At the level of a mean-field microkinetic model on RPBE//rev-vdW-DF2 (worse than guessing on published processes), Mo thermal ALD on Mo(111) with MoF6 as the precursor and NH3 as the co-reactant (doses: 10 Pa for 2 s then 100 Pa for 10 s, with 5 s purges) (remark: this model missed its lab check; saturation is unsure, as dense layers rebuild the surface; no growth of Mo, with solid MoF3 favoured; that may be false, as this functional puts deposition too far uphill) shows a net Mo growth per cycle at 100 °C of 0.00 atoms/nm².
At the r2SCAN+rVV10 level, initially bare α-Al2O3(0001), after replacing 10.2 O per nm² by 2 F each (1.37 nm² cell) (remark: a rebuilt layer, which a real surface needn't reach) shows a LUMO level of the upper half of the slab relative to vacuum of -2.72 eV.
According to ωB97M-V/C-PCM//B3LYP-D4, the aqueous cleavage of the Mo-O bond of MoO2(OH)-OMoO2OH (a cluster model of MoO3) by H2PO4⁻ (3 further explicit waters, etchant at 1 mol/L, an alternative to the lowest path found, a path on which the metal first binds the new group) (remark: this method missed its lab check; the vibrations don't confirm a saddle; the metal has fewer neighbors than in many solids, so may react far more easily than its film; the metal may hold too few waters; ωB97M-V's barriers on metals are below measured ones; forms with a further bridge, which can be much lower, were left out) has a Gibbs free energy barrier at 25 °C (largest rise from the reactants or any preceding minimum) of 39.9 kJ/mol.
According to PBEsol on r2SCAN+rVV10 geometries, tetragonal P4mm BaTiO3 (001) grown on a SrO-terminated SrRuO3(001) bottom electrode and capped with an Al(001) top electrode, in short circuit (17 cation layers ending in TiO2, cubic perovskite SrRuO3 and fcc Al coherently strained to the film, ideal abrupt interfaces, single-domain, P ↓) (remark: not checked against measurements; an electrode reconstructed; sensitive to spin; carriers spilled into the film in r2SCAN+rVV10, so barriers and fields reflect a pinned band edge, not the interface) has an electric field across the film thickness (negative when opposing the polarisation) of 1.0 MV/cm.
According to DD-r2SCAN, the F_N-In_Ga complex in hexagonal GaN (ground-state structure at each charge state q) (remark: not checked against measurements) has a lowest principal value of the defect elastic dipole, q = +2, Fermi energy at the valence-band maximum (expansion positive) of 12.1 eV, a P2 (principal elastic dipole components ordered P1 ≤ P2 ≤ P3, positive = expansive), q = +2, EF = E_VBM of 17.7 eV and a highest elastic dipole principal value for the defect with charge +2, Fermi level at the top of the valence band (expansion positive) of 19.7 eV.
According to PBEsol on r2SCAN+rVV10 geometries, the Ruddlesden–Popper (RP) compound Sr5Hf4O13 (cell and ions fully relaxed at 0 GPa, Cmc2₁, Ruddlesden-Popper prototype axes ordered a ≤ b) (remark: this method missed its lab check) has a clamped-ion permittivity ε∞,a of 4.32, a bb component of the electronic dielectric tensor of 4.32 and an ε∞ (E ∥ c) of 4.29.
According to HSE06 on r2SCAN geometries, a Ga atom (bonded to 4 O; to 5 O without the defect; 2.74 Å from the defect) at an O vacancy holding one H (charge -1; as H on metal; the missing O was bonded to 1 In and 3 Ga; nearest metals In at 1.5 Å, Ga at 1.7 Å, Ga at 2.1 Å, Ga at 2.7 Å and Ga at 3.0 Å) in amorphous ternary oxide containing indium and gallium in a mole ratio of 1 to 1 (remark: such values missed their lab check; a learned potential made the glass; metals trap two of the electrons, and in HSE06 such forms are almost never as stable as charge +1; includes a lasting rearrangement of the glass; the sign means little, as η is near 1) has a NQCC C_Q for Ga-71 of -17.2 MHz.
At the r2SCAN level, diffusion of the interstitial N along the (211) twin boundary in C11b WSi2 (remark: not checked against measurements) shows an Em along [1-20] of 1.21 eV, an Em along [21-5] of 1.21 eV, a lowest-direction migration energy relative to bulk of 0.32 eV and a migration barrier in the easiest direction minus the bulk's, plus the segregation energy of -1.92 eV.
At the rev-vdW-DF2//r2SCAN+rVV10 level, the reaction Fe* + 3 HCOOH(g) → Fe vacancy holding 3 H + Fe(HCOO)3(g) at a top Fe atom (originally bonded to 5 O) on clean (01-12)-oriented α-Fe2O3 slab (periodic surface cell, 1.35 nm² in area) (remark: r2SCAN+rVV10 missed its lab check on which materials etch; the last uptake includes an O atom's return to its site) shows an overall reaction energy, normalized per atom removed of -0.12 eV.
According to r2SCAN ΔSCF on r2SCAN+rVV10 geometries, a surface Ir atom (bonded to H and 9 Ir; 1.2 Å below the adsorbate-free surface's top heavy atom) beside reacted AlH3(NMe3) (split into C3H11AlN (on Ir and O) and H (on Ir)) on (111) surface of iridium with 25% of its fcc hollows occupied by oxygen in a 2×2 superstructure (adsorbed at an areal density of 0.98/nm²) (remark: its lab check passed, but had no case like this; other products may be lower) has an Ir 4f7/2 binding energy (referenced to the Fermi level, calibrated to one measured line) of 60.44 eV, a XPS chemical shift of Ir 4f7/2 from the substrate component of -0.37 eV, an Ir 4f7/2 CLS in the initial-state approximation, relative to the substrate peak of -0.53 eV and a final-state (screening) contribution to the Ir 4f7/2 binding energy shift from the substrate line of 0.16 eV.
According to PBEsol on HSE06 geometries, Ge on Zr's site next to Si on Zr's site in monoclinic ZrO2 (space group P21/c) (charge -1, spin 1/2, about C1 symmetry) (remark: this charge is never the stable one) has a combined contribution of all germanium atoms to the net spin magnetisation of 0.42 electrons, a combined contribution of all oxygen atoms to the net spin magnetisation of 0.51 electrons, a combined contribution of all silicon atoms to the net spin magnetisation of 0.00 electrons and a combined contribution of all zirconium atoms to the net spin magnetisation of 0.06 electrons.
According to binary-encounter-Bethe (BEB) theory on G0W0 levels//ωB97X-D3(BJ), gaseous Hf(CF3)(NMe2)3 (name: tris(dimethylamido)(trifluoromethyl)hafnium) (remark: not checked against measurements) has a Maxwellian electron-impact ionization rate coefficient at Te = 2 eV of 9.8e-16 m³/s, a Maxwellian electron-impact ionization rate coefficient at Te = 3 eV of 7e-15 m³/s, a Maxwellian electron-impact ionization rate coefficient at Te = 5 eV of 4.4e-14 m³/s and a Maxwellian electron-impact ionization rate coefficient at Te = 10 eV of 2.3e-13 m³/s.
According to PBE0-D3(BJ) on r2SCAN+rVV10 geometries, the reaction Si-N + H2S → Si-SH + H-N of one molecule with one Si-N bond in a-SiOCN containing 11 at.% H (Si40O40N18C10H14 cell) (one bond picked for low TS energy, r = 1.72 Å, attacked Si coordination: 1 O + 3 N, leaving N coordination: 1 H + 2 Si (116°, 116° to the bond)) (remark: not checked against measurements; the glass is a bond-switching model) has a ΔE(free molecule + empty glass → pre-reaction complex) of -0.59 eV.
At the r2SCAN level, migration of the Zn interstitial in Ta4N3 (space group I4/mmm) (vacancy-ordered B1 superstructure) shows a zinc Bader net charge in the minimum-energy state of -1.09 e, a magnetic moment of Zn in the lowest-energy state of 0 μ_B, a relaxation volume Ω_rel of the lowest-energy state of 12.7 Å^3 and a shortest Zn–Ta interatomic distance in the most stable configuration of 2.33 Å.
According to HISS, a vacant Si site near the interface between a pseudomorphic Si0.5Ge0.5 layer and its Si(001) substrate (2.0 Å into the Si from interface 1, at a site bonded to 4 Si) (remark: one site in one model; a nearby site is lower; a lower state of another sort isn't counted; the same calculation in HSE06 missed its lab check) has a spacing of the (q/q−1) and (q+1/q) charge transition levels, U_eff = ε(q/q−1) − ε(q+1/q), at q = +1 of 0.17 eV, a spacing of the (q/q−1) and (q+1/q) charge transition levels, U_eff = ε(q/q−1) − ε(q+1/q), at q = 0 of 0.56 eV and a spacing of the (q/q−1) and (q+1/q) charge transition levels, U_eff = ε(q/q−1) − ε(q+1/q), at q = -1 of 0.24 eV.
At the HSE06 level, the Ni_La defect in hexagonal La2O3 (charge -2, spin 1/2, about C1 symmetry, nucleus: La with 7 O at 2.37 to 2.72 Å and 1 Ni at 3.02 Å, 3.02 Å from the atom with the most spin) shows a net spin within the atom's Voronoi cell of -0.007 electrons, an integrated p spin density inside the atomic PAW sphere of -0.001 electrons, a d contribution to the site's PAW-sphere spin magnetisation of -0.003 electrons and a f-electron spin density integrated over the atomic PAW sphere of -0.001 electrons.
According to LAK on r2SCAN geometries, an O atom (bonded to 1 In and 2 Ga; to 2 In and 2 Ga without the defect; 3.39 Å from the defect) at interstitial H (charge -1; as a hydroxyl; nearest metals Ga at 2.4 Å, Zn at 2.4 Å, In at 2.5 Å, In at 2.8 Å and Ga at 3.3 Å) in InGaZnO4 quenched into the amorphous state at 3 K ps⁻¹ (remark: such values missed their lab check; a learned potential made the glass; it may ionize in a larger cell; metals trap two of the electrons, and in HSE06 such forms are almost never as stable as charge +1; includes a lasting rearrangement of the glass) has a ¹⁷O quadrupolar coupling constant C_Q of 4.89 MHz.
At the rev-vdW-DF2 with HSE06 band edges level, the Au_Al defect in InAl3P4 (space group P-43m) (ordered compound, μi set to the pure elements) (remark: not checked against measurements) shows a formation energy ΔEf with the Fermi level at the center of the bandgap of 2.75 eV and a q minimizing the formation energy E_f(q) at EF = Eg/2 above the VBM of -1 e.
At the HISS level, the Cl_O defect in bixbyite Y2O3 (net magnetization 1 μB (q = 0), 2 μB (q = -1)) (remark: from an extrapolated curve; such values missed their lab check) shows a structural relaxation energy of the q = -1 state from the atomic positions of the q = 0 state of 1.29 eV and a Huang–Rhys factor S for relaxation in charge state -1 from the geometry of charge state 0 of 33.
At the r2SCAN level, oxygen interstitial (O_i) in a-In-Ga-Zn-O with In:Ga:Zn = 1:1:2 (charge 0, as a peroxide ion, with O bonded to Zn at 1.97 Å, In at 2.17 Å, and O bonded to Zn at 2.06 Å, Zn at 2.06 Å, Zn at 2.41 Å) (remark: a learned potential made the glass) shows an O–O bond length of 1.475 Å, a highest harmonic vibrational frequency of the defect atoms (host fixed) of 892 1/cm and an average net Bader charge on that O of -0.70 e.
At the optB88-vdW//rev-vdW-DF2 level, the reaction Ni(acac)2* → Ni(acac)* + acac* on Ni/Si-terminated NiSi(111) precovered with 2.6 N(CH3)2 per nm² (1.54 nm² cell, acac: acetylacetonate) (remark: the same calculation in rev-vdW-DF2 missed its lab check on clean surfaces' barriers; the layer rearranges into a higher form than its reference, and a lower one may exist; an adsorbed state may be short-lived; a lower path may have been missed; DFT didn't follow the whole path) shows an Ea from the adsorbed reactant of 0.00 eV.
According to optB88-vdW on rev-vdW-DF2 geometries, an ordered monolayer of the phosphonic acid C18H39O3P (R-PO(OH)2 → RPO3* + H2, R = octadecyl) on pristine (0001) facet of Co (molecules packed at 3.81 per nm², 1 to a cell) (remark: not checked against measurements; noisy by about 0.05 eV) has a bare-surface work function Φ0 of 5.23 eV.
At the r2SCAN molecular dynamics level, one impact of a neutral 50 eV Ar atom on single MoS2 sheet (approach at 75° from perpendicular, extrapolated incoming path passing two first-layer S atoms at 1.74 and 1.81 Å, target temperature 0 K, depth increasing inward from the highest host atom) (remark: one trajectory, not a mean) shows an instantaneous penetration depth of the projectile at 125.6 fs of -3.80 Å.
According to r2SCAN+rVV10, one Pb atom on free-standing monolayer GaSe with one Se vacancy in the upper face (where it lands from below) has an electrons lost by Pb according to Bader charge analysis of 0.59 e, a Hirshfeld magnetic moment of Pb of 0.76 μ_B, a total spin magnetic moment of 0.0 μ_B and a distance of closest approach between Pb and Se atoms of 2.86 Å.